- Mo thermal ALD on Mo(110) with Mo(CH2CHCH2)4 as the precursor and H2 as the co-reactant, doses: 10 Pa for 2 s then 100 Pa for 10 s, with 5 s purges: a mean-field microkinetic model on optB88-vdW//rev-vdW-DF2 (worse than guessing on published processes) (remark: this model missed its lab check; the precursor already loosens a ligand as it lands; the model has no sink for the precursor's carbon, so any that stays limits growth; no growth of Mo, with solid C favoured; that may be false, as this functional puts deposition too far uphill) net Mo deposition per ALD cycle at 200 °C 0.00 atoms/nm², net Mo deposition per ALD cycle at 300 °C 0.00 atoms/nm², net Mo deposition per ALD cycle at 400 °C 0.00 atoms/nm²